Relaxed structures from a DFT study of these cases:
- H2 adsorbed on a full inhibitor layer of methanethiol (bound by MeSH → CH3S* + ½ H2; 8.1 per nm²) on bare W(110)
- the reaction CH3S* + H2 → MeSH + H* at a full inhibitor layer of methanethiol (bound by MeSH → CH3S* + ½ H2; 8.1 per nm²) on bare W(110)

They can include metastable forms and reference structures, such as a clean host or a free molecule. Learned potentials proposed many of the starting structures, and made any amorphous part.

A slab (C12H38S12W84), relaxed in r2SCAN+rVV10 with the first 42 atoms held:
146
Lattice="12.9382 0 0 -5.9863 11.47 0 0 0 27.5" pbc="T T F"
W 3.862 0.273 6
W 11.586 0.819 6
W 6.373 1.365 6
W 1.159 1.912 6
W 8.883 2.458 6
W 3.669 3.004 6
W -1.545 3.55 6
W 6.179 4.096 6
W 0.965 4.643 6
W 8.69 5.189 6
W 3.476 5.735 6
W -1.738 6.281 6
W 5.986 6.827 6
W 0.772 7.374 6
W 8.497 7.92 6
W 3.283 8.466 6
W -1.931 9.012 6
W 5.793 9.558 6
W 0.579 10.104 6
W -4.635 10.651 6
W 3.09 11.197 6
W 0 0 8.235
W 7.724 0.546 8.235
W 2.51 1.092 8.235
W 10.235 1.639 8.235
W 5.021 2.185 8.235
W -0.193 2.731 8.235
W 7.531 3.277 8.235
W 2.317 3.823 8.235
W 10.042 4.37 8.235
W 4.828 4.916 8.235
W -0.386 5.462 8.235
W 7.338 6.008 8.235
W 2.124 6.554 8.235
W -3.09 7.101 8.235
W 4.635 7.647 8.235
W -0.579 8.193 8.235
W 7.145 8.739 8.235
W 1.931 9.285 8.235
W -3.283 9.832 8.235
W 4.441 10.378 8.235
W -0.772 10.924 8.235
W 11.606 0.816 10.447
W 8.896 2.462 10.408
W 3.441 5.754 10.407
W 8.47 7.905 10.442
W 5.792 9.576 10.442
W -4.602 10.636 10.433
W 3.885 0.294 10.518
W 6.382 1.387 10.504
W 1.168 1.91 10.482
W 3.668 3.014 10.506
W -1.52 3.55 10.472
W 6.175 4.085 10.498
W 0.94 4.646 10.462
W 8.68 5.181 10.488
W -1.746 6.292 10.46
W 5.976 6.821 10.498
W 0.749 7.402 10.473
W 3.284 8.495 10.485
W -1.934 8.993 10.451
W 0.572 10.093 10.496
W 3.096 11.184 10.479
W 10.216 1.637 12.548
W 7.736 0.58 12.637
W 2.316 3.77 12.605
W 2.14 6.529 12.583
W -3.088 7.078 12.614
W 4.654 7.76 12.611
W -3.29 9.777 12.633
W -0.79 10.86 12.615
W -5.943 11.426 12.571
W 7.788 3.259 12.721
W 10.111 4.388 12.665
W 4.655 5.083 12.665
W -0.325 5.401 12.682
W 7.297 6.012 12.721
W 7.154 8.741 12.658
W 2.533 1.003 12.765
W -0.209 2.708 12.753
W -0.59 8.139 12.771
W 1.956 9.303 12.811
W 4.471 10.443 12.771
W 5.131 2.278 12.895
S 6.178 4.151 14.219
S 11.657 0.886 14.31
S 6.113 0.697 14.431
S 3.652 6.378 14.424
S 3.222 2.564 14.458
S -1.812 6.886 14.623
S 0.361 4.187 14.701
S 7.584 7.579 14.713
S 0.429 9.097 14.741
S 9.274 3.392 14.778
S 3.513 9.568 14.806
S -3.116 10.89 14.76
H 7.507 10.4 15.34
H 8.883 0.359 15.544
H 0.951 6.855 15.557
H 8.259 5.446 15.689
H 5.372 8.042 15.708
C -4.523 10.615 15.902
C 6.112 3.834 16.016
C 8.975 4.71 16.043
C 0.931 7.854 15.99
C 2.927 10.836 15.997
H -1.583 3.623 16.101
C 6.331 7.677 16.068
C -2.244 7.89 16.136
H -1.873 8.909 16.051
C 5.826 0.574 16.247
C 11.68 0.905 16.16
H 1.615 2.333 16.177
C 2.703 2.336 16.205
H 6.851 3.061 16.211
H 5.112 3.477 16.237
C -0.647 4.153 16.25
H 9.921 5.214 16.212
C 3.501 6.009 16.234
H -3.332 7.876 16.183
H 1.924 8.142 16.328
H 1.929 10.536 16.308
H 2.559 5.475 16.355
H 1.337 0.024 16.531
H 5.019 1.249 16.506
H -0.353 1.418 16.472
H 10.793 1.44 16.49
H -0.832 5.187 16.538
H 4.34 5.402 16.545
H -4.263 9.761 16.529
H -0.434 11.011 16.452
H 5.698 11.342 16.5
H 3.08 1.385 16.571
H 6.351 4.734 16.572
H 6.223 6.708 16.553
H 6.742 0.852 16.765
H 3.055 3.175 16.804
H 3.496 6.948 16.782
H 0.233 7.909 16.823
H 6.745 8.381 16.793
H 3.594 10.816 16.859
H -0.047 3.662 17.018
H 8.644 4.235 16.966
H -1.82 7.38 17.002
H 8.789 1.933 17.67
H 8.694 1.94 18.408

A slab (C12H38S12W84), relaxed in r2SCAN+rVV10 with the first 42 atoms held:
146
Lattice="12.9382 0 0 -5.9863 11.47 0 0 0 27.5" pbc="T T F"
W 3.862 0.273 6
W 11.586 0.819 6
W 6.373 1.365 6
W 1.159 1.912 6
W 8.883 2.458 6
W 3.669 3.004 6
W -1.545 3.55 6
W 6.179 4.096 6
W 0.965 4.643 6
W 8.69 5.189 6
W 3.476 5.735 6
W -1.738 6.281 6
W 5.986 6.827 6
W 0.772 7.374 6
W 8.497 7.92 6
W 3.283 8.466 6
W -1.931 9.012 6
W 5.793 9.558 6
W 0.579 10.104 6
W -4.635 10.651 6
W 3.09 11.197 6
W 0 0 8.235
W 7.724 0.546 8.235
W 2.51 1.092 8.235
W 10.235 1.639 8.235
W 5.021 2.185 8.235
W -0.193 2.731 8.235
W 7.531 3.277 8.235
W 2.317 3.823 8.235
W 10.042 4.37 8.235
W 4.828 4.916 8.235
W -0.386 5.462 8.235
W 7.338 6.008 8.235
W 2.124 6.554 8.235
W -3.09 7.101 8.235
W 4.635 7.647 8.235
W -0.579 8.193 8.235
W 7.145 8.739 8.235
W 1.931 9.285 8.235
W -3.283 9.832 8.235
W 4.441 10.378 8.235
W -0.772 10.924 8.235
W 11.605 0.816 10.447
W 8.896 2.462 10.407
W 3.441 5.754 10.407
W 8.47 7.906 10.442
W 5.792 9.576 10.442
W -4.603 10.637 10.433
W 3.884 0.294 10.518
W 6.382 1.386 10.504
W 1.168 1.91 10.483
W 3.668 3.014 10.506
W -1.52 3.55 10.472
W 6.175 4.085 10.498
W 0.941 4.646 10.462
W 8.679 5.18 10.487
W -1.745 6.292 10.458
W 5.975 6.821 10.498
W 0.749 7.402 10.472
W 3.284 8.495 10.486
W -1.933 8.993 10.45
W 0.572 10.093 10.495
W 3.096 11.184 10.48
W 10.216 1.637 12.547
W 7.736 0.579 12.636
W 2.316 3.77 12.607
W 2.141 6.529 12.584
W -3.087 7.08 12.614
W 4.654 7.759 12.613
W -3.29 9.779 12.635
W -0.79 10.86 12.615
W -5.944 11.426 12.571
W 7.788 3.258 12.72
W 10.111 4.39 12.662
W 4.656 5.083 12.666
W -0.326 5.402 12.681
W 7.3 6.01 12.719
W 7.153 8.741 12.655
W 2.532 1.004 12.766
W -0.211 2.709 12.753
W -0.59 8.138 12.77
W 1.957 9.301 12.812
W 4.471 10.444 12.771
W 5.132 2.276 12.893
S 6.179 4.151 14.22
S 11.655 0.889 14.311
S 6.114 0.697 14.431
S 3.643 6.37 14.432
S 3.222 2.564 14.463
S -1.815 6.886 14.624
S 0.358 4.186 14.697
S 7.59 7.57 14.704
S 0.426 9.099 14.74
S 9.278 3.391 14.769
S 3.514 9.57 14.809
S -3.132 10.887 14.765
H 7.484 10.406 15.336
H 8.877 0.36 15.553
H 0.909 6.856 15.568
H 8.24 5.419 15.724
H 5.523 8.31 15.805
C -4.545 10.605 15.901
C 6.113 3.823 16.016
C 6.319 7.605 16.047
C 0.929 7.858 15.991
H -1.887 8.916 16.043
C 2.92 10.835 16.001
H -1.58 3.621 16.105
C 8.976 4.692 16.055
C -2.245 7.893 16.137
C 5.831 0.575 16.249
C 11.665 0.909 16.163
H 1.6 2.307 16.166
C 2.687 2.325 16.205
H 6.863 3.062 16.208
H 5.119 3.444 16.23
H 9.915 5.212 16.214
C 3.439 5.952 16.229
H 5.896 6.618 16.198
H -3.331 7.866 16.196
C -0.645 4.153 16.25
H 2.466 5.468 16.317
H 1.938 8.122 16.298
H 1.92 10.531 16.304
H 1.323 0.007 16.542
H 5.013 1.236 16.506
H -0.372 1.424 16.482
H 10.773 1.442 16.486
H -0.832 5.187 16.538
H 4.232 5.281 16.535
H -4.296 9.74 16.515
H -0.411 11.007 16.457
H 5.682 11.347 16.504
H 3.073 1.377 16.57
H 6.332 4.723 16.583
H 6.743 0.87 16.764
H 3.024 3.166 16.808
H 3.481 6.871 16.808
H 0.254 7.942 16.841
H 3.581 10.811 16.867
H -0.04 3.664 17.016
H 8.67 4.196 16.976
H -1.805 7.393 17.001
H 6.846 7.915 16.953
H 5.329 2.99 18.961
H 4.75 2.539 19.071

A slab (C12H36S12W84), relaxed in r2SCAN+rVV10 with the first 42 atoms held:
144
Lattice="12.9382 0 0 -5.9863 11.47 0 0 0 27.5" pbc="T T F"
W 3.862 0.273 6
W 11.586 0.819 6
W 6.373 1.365 6
W 1.159 1.912 6
W 8.883 2.458 6
W 3.669 3.004 6
W -1.545 3.55 6
W 6.179 4.096 6
W 0.965 4.643 6
W 8.69 5.189 6
W 3.476 5.735 6
W -1.738 6.281 6
W 5.986 6.827 6
W 0.772 7.374 6
W 8.497 7.92 6
W 3.283 8.466 6
W -1.931 9.012 6
W 5.793 9.558 6
W 0.579 10.104 6
W -4.635 10.651 6
W 3.09 11.197 6
W 0 0 8.235
W 7.724 0.546 8.235
W 2.51 1.092 8.235
W 10.235 1.639 8.235
W 5.021 2.185 8.235
W -0.193 2.731 8.235
W 7.531 3.277 8.235
W 2.317 3.823 8.235
W 10.042 4.37 8.235
W 4.828 4.916 8.235
W -0.386 5.462 8.235
W 7.338 6.008 8.235
W 2.124 6.554 8.235
W -3.09 7.101 8.235
W 4.635 7.647 8.235
W -0.579 8.193 8.235
W 7.145 8.739 8.235
W 1.931 9.285 8.235
W -3.283 9.832 8.235
W 4.441 10.378 8.235
W -0.772 10.924 8.235
W 11.606 0.815 10.447
W 8.896 2.462 10.408
W 3.44 5.755 10.406
W 8.47 7.906 10.443
W 5.792 9.576 10.443
W -4.602 10.636 10.434
W 3.885 0.293 10.517
W 6.382 1.387 10.504
W 1.168 1.91 10.482
W 3.668 3.014 10.505
W -1.52 3.55 10.471
W 6.175 4.086 10.498
W 0.941 4.645 10.461
W 8.679 5.18 10.487
W -1.746 6.292 10.458
W 5.975 6.821 10.499
W 0.749 7.402 10.473
W 3.284 8.495 10.485
W -1.933 8.993 10.451
W 0.572 10.093 10.495
W 3.097 11.183 10.479
W 10.217 1.637 12.547
W 7.736 0.578 12.636
W 2.316 3.769 12.606
W 2.137 6.529 12.581
W -3.09 7.078 12.615
W 4.652 7.761 12.612
W -3.289 9.776 12.635
W -0.789 10.86 12.615
W -5.942 11.425 12.571
W 7.79 3.257 12.72
W 10.111 4.389 12.663
W 4.652 5.082 12.662
W -0.327 5.4 12.681
W 7.295 6.012 12.723
W 7.154 8.739 12.661
W 2.535 1.004 12.764
W -0.21 2.706 12.753
W -0.591 8.135 12.77
W 1.955 9.302 12.812
W 4.472 10.444 12.774
W 5.134 2.275 12.89
S 6.177 4.153 14.212
S 11.655 0.882 14.312
S 6.116 0.698 14.43
S 3.647 6.375 14.422
S 3.224 2.565 14.461
S -1.813 6.875 14.622
S 0.364 4.183 14.694
S 7.589 7.577 14.719
S 0.423 9.098 14.741
S 9.278 3.388 14.77
S 3.514 9.567 14.809
S -3.112 10.891 14.76
H -5.429 10.411 15.344
H 8.877 0.355 15.555
H 0.913 6.855 15.58
H 8.267 5.436 15.706
H 5.344 7.913 15.69
C -4.516 10.607 15.905
C 6.103 3.849 16.009
C 0.931 7.861 15.994
H -1.903 8.907 16.036
C 2.92 10.83 16.003
H -1.576 3.619 16.096
C 8.978 4.692 16.053
C 6.335 7.682 16.07
C -2.237 7.877 16.141
C 5.838 0.586 16.249
C 11.669 0.894 16.163
H 1.599 2.274 16.156
C 2.684 2.327 16.202
H 6.838 3.076 16.214
H 5.1 3.497 16.228
C -0.637 4.142 16.247
H 9.926 5.189 16.234
C 3.501 6.014 16.233
H -3.321 7.826 16.218
H 1.94 8.13 16.295
H 1.92 10.526 16.305
H 2.566 5.468 16.358
H 5.034 1.264 16.508
H -0.362 1.397 16.483
H 10.783 1.434 16.492
H -0.815 5.174 16.546
H 4.35 5.422 16.548
H -4.26 9.738 16.511
H -0.423 11.024 16.462
H 5.676 11.33 16.498
H 1.356 0.004 16.553
H 3.095 1.396 16.581
H 6.341 4.754 16.557
H 6.333 6.76 16.652
H 6.675 8.495 16.716
H 6.758 0.865 16.759
H 2.991 3.185 16.798
H 3.483 6.955 16.778
H 0.261 7.95 16.848
H 3.581 10.806 16.869
H -0.036 3.64 17.007
H 8.641 4.202 16.967
H -1.771 7.389 16.997

A slab (C11H34S11W84), relaxed in r2SCAN+rVV10 with the first 42 atoms held:
140
Lattice="12.9382 0 0 -5.9863 11.47 0 0 0 27.5" pbc="T T F"
W 3.862 0.273 6
W 11.586 0.819 6
W 6.373 1.365 6
W 1.159 1.912 6
W 8.883 2.458 6
W 3.669 3.004 6
W -1.545 3.55 6
W 6.179 4.096 6
W 0.965 4.643 6
W 8.69 5.189 6
W 3.476 5.735 6
W -1.738 6.281 6
W 5.986 6.827 6
W 0.772 7.374 6
W 8.497 7.92 6
W 3.283 8.466 6
W -1.931 9.012 6
W 5.793 9.558 6
W 0.579 10.104 6
W -4.635 10.651 6
W 3.09 11.197 6
W 0 0 8.235
W 7.724 0.546 8.235
W 2.51 1.092 8.235
W 10.235 1.639 8.235
W 5.021 2.185 8.235
W -0.193 2.731 8.235
W 7.531 3.277 8.235
W 2.317 3.823 8.235
W 10.042 4.37 8.235
W 4.828 4.916 8.235
W -0.386 5.462 8.235
W 7.338 6.008 8.235
W 2.124 6.554 8.235
W -3.09 7.101 8.235
W 4.635 7.647 8.235
W -0.579 8.193 8.235
W 7.145 8.739 8.235
W 1.931 9.285 8.235
W -3.283 9.832 8.235
W 4.441 10.378 8.235
W -0.772 10.924 8.235
W 8.908 2.452 10.411
W 3.433 5.752 10.414
W -4.603 10.629 10.435
W 3.89 0.292 10.473
W 11.603 0.811 10.452
W 6.386 1.388 10.504
W 1.169 1.908 10.492
W 3.66 3.032 10.5
W -1.522 3.546 10.467
W 6.181 4.094 10.471
W 0.944 4.645 10.465
W 8.68 5.175 10.489
W -1.753 6.297 10.464
W 5.974 6.818 10.505
W 0.742 7.406 10.465
W 8.468 7.897 10.45
W 3.287 8.488 10.487
W -1.942 9.001 10.465
W 5.795 9.576 10.462
W 0.572 10.09 10.489
W 3.095 11.176 10.484
W 7.731 0.552 12.64
W 10.226 1.627 12.557
W -0.348 5.428 12.649
W 2.118 6.532 12.572
W -3.112 7.081 12.637
W 4.642 7.73 12.619
W -3.279 9.842 12.598
W -0.812 10.883 12.627
W -5.921 11.413 12.635
W 2.551 1.072 12.677
W 5.147 2.234 12.718
W -0.224 2.716 12.723
W 7.8 3.234 12.714
W 2.294 3.747 12.712
W 10.102 4.4 12.665
W 4.629 5.021 12.663
W 7.286 5.997 12.723
W 7.149 8.72 12.676
W -0.618 8.163 12.783
W 1.948 9.294 12.809
W 4.478 10.434 12.785
H -4.247 11.213 13.76
S 6.151 4.083 14.19
S 6.021 0.74 14.44
S 11.618 0.776 14.356
S 3.61 6.307 14.421
S 3.064 2.393 14.668
S 0.272 4.248 14.661
S -1.999 7.276 14.746
S 7.519 7.55 14.734
S 0.443 9.1 14.726
S 9.27 3.395 14.756
S 3.476 9.572 14.819
H -2.548 9.622 15.226
H 0.992 6.858 15.504
H 8.921 0.389 15.557
H 0.926 1.953 15.685
H 8.114 5.338 15.731
H 5.342 8.103 15.75
C -2.496 8.697 15.813
C 1.946 1.864 16.038
C 6.054 3.698 15.971
C 8.928 4.688 16.035
C 0.863 7.828 15.977
C 2.844 10.858 15.98
H 5.064 3.275 16.134
H -1.585 3.48 16.071
H 9.82 5.3 16.134
C 6.246 7.589 16.07
C 5.505 0.467 16.199
C 11.71 0.461 16.179
H 6.835 2.965 16.158
C -0.716 4.116 16.221
C 3.391 5.849 16.199
H -3.473 8.458 16.228
H 1.796 10.63 16.163
H 2.179 0.825 16.277
H 4.539 0.95 16.327
H 2.451 5.299 16.253
H 5.542 10.866 16.307
H 6.012 6.579 16.399
H -0.55 10.863 16.353
H -0.23 0.72 16.518
H -1.018 5.126 16.494
H 4.218 5.224 16.511
H 1.783 8.154 16.461
H 6.226 4.591 16.564
H -1.766 8.82 16.614
H 10.954 1.066 16.675
H 0.055 7.787 16.708
H 3.355 6.762 16.789
H 6.253 0.908 16.857
H 2.112 2.508 16.904
H 6.714 8.128 16.898
H 3.403 10.768 16.911
H -0.057 3.699 16.983
H 8.708 4.181 16.976

A slab (C11H34S11W84), relaxed in r2SCAN+rVV10 with the first 42 atoms held:
140
Lattice="12.9382 0 0 -5.9863 11.47 0 0 0 27.5" pbc="T T F"
W 3.862 0.273 6
W 11.586 0.819 6
W 6.373 1.366 6
W 1.159 1.912 6
W 8.883 2.458 6
W 3.669 3.004 6
W -1.545 3.55 6
W 6.18 4.096 6
W 0.966 4.643 6
W 8.69 5.189 6
W 3.476 5.735 6
W -1.738 6.281 6
W 5.986 6.827 6
W 0.772 7.374 6
W 8.497 7.92 6
W 3.283 8.466 6
W -1.931 9.012 6
W 5.793 9.558 6
W 0.579 10.104 6
W -4.635 10.651 6
W 3.09 11.197 6
W 0 0 8.235
W 7.724 0.546 8.235
W 2.51 1.092 8.235
W 10.235 1.639 8.235
W 5.021 2.185 8.235
W -0.193 2.731 8.235
W 7.531 3.277 8.235
W 2.317 3.823 8.235
W 10.042 4.37 8.235
W 4.828 4.916 8.235
W -0.386 5.462 8.235
W 7.338 6.008 8.235
W 2.124 6.554 8.235
W -3.09 7.1 8.235
W 4.635 7.647 8.235
W -0.579 8.193 8.235
W 7.145 8.739 8.235
W 1.931 9.285 8.235
W -3.283 9.832 8.235
W 4.442 10.378 8.235
W -0.772 10.924 8.235
W 11.605 0.811 10.448
W 8.909 2.454 10.411
W 3.435 5.753 10.414
W 8.467 7.9 10.448
W -4.602 10.63 10.431
W 3.891 0.291 10.479
W 6.384 1.387 10.507
W 1.168 1.912 10.485
W 3.661 3.029 10.506
W -1.52 3.546 10.467
W 6.182 4.095 10.469
W 0.946 4.644 10.467
W 8.682 5.177 10.488
W -1.752 6.296 10.462
W 5.975 6.82 10.504
W 0.744 7.406 10.465
W 3.286 8.49 10.487
W -1.942 9.003 10.467
W 5.794 9.574 10.459
W 0.572 10.09 10.489
W 3.094 11.178 10.482
W 7.73 0.553 12.639
W 10.228 1.629 12.557
W -0.345 5.423 12.649
W 2.122 6.534 12.57
W -3.102 7.082 12.634
W 4.645 7.738 12.618
W -3.295 9.845 12.587
W -5.92 11.427 12.607
W 2.532 1.078 12.681
W 5.162 2.252 12.717
W -0.213 2.707 12.733
W 7.805 3.241 12.711
W 2.306 3.743 12.716
W 10.11 4.4 12.667
W 4.632 5.029 12.664
W 7.292 6.008 12.724
W 7.165 8.744 12.676
W -0.793 10.895 12.654
W -0.617 8.158 12.781
W 1.944 9.302 12.805
W 4.477 10.434 12.781
H -2.517 11.123 13.74
S 6.16 4.101 14.187
S 11.642 0.775 14.347
S 3.619 6.321 14.414
S 6.042 0.772 14.458
S 3.05 2.384 14.681
S 0.283 4.254 14.661
S -1.986 7.228 14.742
S 7.54 7.568 14.73
S 0.442 9.091 14.728
S 9.275 3.395 14.755
S 3.473 9.578 14.817
H -2.916 9.44 15.333
H 1.034 6.86 15.51
H 8.935 0.399 15.562
H 0.905 1.987 15.726
H 8.137 5.353 15.721
H 5.321 8.005 15.724
C -2.527 8.578 15.882
C 6.048 3.719 15.968
C 8.931 4.686 16.038
C 0.866 7.825 15.984
C 2.848 10.867 15.98
C 1.929 1.894 16.066
H 5.049 3.316 16.129
H -1.572 3.49 16.078
C 6.284 7.645 16.08
C 11.741 0.412 16.165
C 5.496 0.461 16.203
H 6.815 2.972 16.159
C -0.707 4.134 16.221
H 9.834 5.277 16.161
C 3.439 5.896 16.202
H 1.798 10.647 16.159
H 2.154 0.857 16.316
H 4.524 0.935 16.318
H 2.551 5.266 16.272
H 5.509 10.827 16.268
H -0.554 10.854 16.337
H -0.177 0.596 16.486
H -1.016 5.146 16.479
H 4.319 5.36 16.532
H -3.32 8.157 16.5
H 1.764 8.177 16.491
H -1.689 8.886 16.507
H 6.237 4.612 16.556
H 6.184 6.67 16.555
H 11.033 1.049 16.691
H 0.044 7.757 16.696
H 3.321 6.818 16.766
H 6.695 8.346 16.81
H 6.227 0.897 16.883
H 2.113 2.547 16.922
H 3.404 10.77 16.912
H -0.047 3.731 16.989
H 8.682 4.176 16.97
